Computed values

When a W atom (bonded to 5 Cl, and to 2 Mo of the surface) of intact adsorbed WCl5 on bare Mo(110) slab (at a coverage of 0.89/nm²) is calculated with RPBE ΔSCF on r2SCAN+rVV10 geometries (remark: not checked against measurements; at best metastable, as a reacted form is lower; less sure for a transition metal in a compound), the shift in W 4f7/2 core ionisation energy (binding energy plus adsorbate-free surface work function) relative to tungsten attached to 6 F in WF6 gas is -9.08 eV. We ran r2SCAN ΔSCF on r2SCAN+rVV10 geometries on a W atom (in F5W; bonded to 5 F, and to Si of the surface) of the adsorbed product of the step Si-H* + WF6 → Si-WF5* + HF on H-terminated Si0.5Ge0.5(100)-(2×1) (one H per dimer atom) (at a coverage of 0.82/nm²) (remark: not checked against measurements; one random arrangement of the alloy; the product may have lower forms; less sure, as electrons probably drifted into a level that the hole pulls down; less sure for a transition metal in a compound) and found that its W 4f7/2 chemical shift referenced to the tungsten atom bonded to 6 F in the free WF6 molecule is -5.85 eV and its final-state relaxation contribution to the W 4f7/2 chemical shift from tungsten bonded to 6 fluorine atoms in the free WF6 molecule is -3.78 eV. When a W atom (bonded to 5 Cl, and to O of the surface) of intact adsorbed WCl5 on Ru(0001), with a quarter layer of O in hcp hollows (2×2) (coverage 0.99 per nm²) is calculated with RPBE ΔSCF on r2SCAN+rVV10 geometries (remark: not checked against measurements; about the mean of a spin-split line; less sure for a transition metal in a compound), the shift in W 4f7/2 core ionisation energy (binding energy plus adsorbate-free surface work function) relative to tungsten attached to 6 F in WF6 gas is -7.85 eV. We ran PBEsol ΔSCF on r2SCAN+rVV10 geometries on a W atom (in F5W; bonded to 5 F, and to O of the surface) of the adsorbed product of the step O-H* + WF6 → O-WF5* + HF on hydroxylated β-Ga2O3(010), with 5.8 terminal OH and 5.8 bridging OH per nm² (coverage 0.73 per nm²) (remark: not checked against measurements; the product may have lower forms; less sure, as electrons probably drifted into a level that the hole pulls down; less sure for a transition metal in a compound) and found that its W 4f7/2 chemical shift referenced to the tungsten atom bonded to 6 F in the free WF6 molecule is -3.35 eV. We ran PBEsol ΔSCF on r2SCAN+rVV10 geometries on a W atom (bonded to 6 F, and to O of the surface) of intact adsorbed WF6 on bare monoclinic ZrO2(-111) (coverage 0.75 per nm²) (remark: not checked against measurements; at best metastable, as a reacted form is lower; less sure, as electrons probably drifted into a level that the hole pulls down; less sure for a transition metal in a compound) and found that its W 4f7/2 chemical shift referenced to the tungsten atom bonded to 6 F in the free WF6 molecule is -3.11 eV.